DFT results

crystal & space group & system & functional & remark & result \\
\hline
MgZn2O3 & Cm & - & SevenNet-0 (machine-learned potential) & - & E_form -1.87 eV per atom \\
Al₂AgNiRu & I4mm & - & DFT-r2SCAN & - & electronic density of states near the Fermi level (within about 0.4 eV) 0.463 states/eV per atom \\
ordered Cd₀.₅Zn₀.₅Te & P4̄m2 & - & SCAN & - & calculated largest gap near E_F 1.327 eV; calculated ε(lowest unoccupied) − ε(highest occupied) 1.327 eV \\
beta-tin elemental silicon & - & - & vdW-DF-cx & - & electronic density of states near the Fermi level (within about 0.4 eV) 0.392 states/eV per atom \\
Zn₃Be₃S₄Se₂ & Cm & - & DFT-PBE & - & bulk modulus B_0 74 GPa \\
rhombohedral Bi2Se3 & R-3m & sheet, 1 layer & SevenNet-l3i5+D3(BJ) (machine-learned potential) & - & energy of cleavage 0.39 J m⁻² \\
Ge & P63/mmc & (0001) surface, 5.0 Å film & r²SCAN+SOC & - & electronic density of states near the Fermi level (within about 0.2 eV) 0.284 states/eV per atom \\
ordered Ta₀.₅Nb₀.₅C & C2/m & - & DFT-PBE & - & electronic density of states near the Fermi level (within about 0.4 eV) 0.341 states/eV per atom \\
fluorite-type CoSi2 & Fm-3m & (110) surface, 9.4 Å film & RPBE & doubtful: it includes the strain energy of another functional's geometry & E_surf 1.62 J m⁻² \\
MgTe & - & (11-20) film, about 9 Å thick, with S for the outermost Te & LAK & - & valence band maximum below the vacuum level 6.40 eV \\
dicobalt arsenide & Pnma & - & DFT-PBEsol & - & electronic density of states near the Fermi level (within about 0.4 eV) 0.925 states/eV per atom; spin polarization near the Fermi level -14.97 %; maximum local spin moment 0.226 μ_B \\
Fe2CoNi & P4/mmm & - & DFT-PBEsol & - & E_form 0.01 eV per atom \\